DFT results

La4 Se3 Si3 Y2 (C2/m) by r2SCAN => mass density 5.153 g/cm^3, nearest-neighbor distance averaged over all atoms 2.988 Å, lattice parameter a 7.453 Å, length of lattice vector b 12.88 Å, unit-cell edge length c 7.516 Å, conventional-cell β 109.6 deg
F2 Mo1 O1 Tl1 (P4/mmm) by r2SCAN => mass density 8.034 g/cm^3, nearest-neighbor distance averaged over all atoms 2.227 Å, lattice parameter a 4.346 Å, unit-cell edge length c 3.877 Å, avg. NN distance at the Tl site (12 neighbors) 2.966 Å